DFT results

With r2SCAN+rVV10, we obtain for the reaction PH2* → PH* + H* (decomposition of an adsorbed fragment; the group's H moves to a surface Si atom that is two bonds from its site, and its P atom bonds to a surface Si atom that is two bonds from its site) at the two atoms of one dimer (Si-PH2 and Si-H) on otherwise clean Si(001)-2×1 with an in-plane strain of +3.0% (A = 2.51 nm² per surface cell) (remark: a bare dimer is flat rather than buckled in some state; a structure isn't fully relaxed; its electronic state is in doubt; on this stretched face a flat dimer may be lower) an interatomic distance of the newly created H-Si bond in the reaction product of 1.49 Å and an interatomic distance of the newly created P-Si bond in the reaction product of 2.41 Å.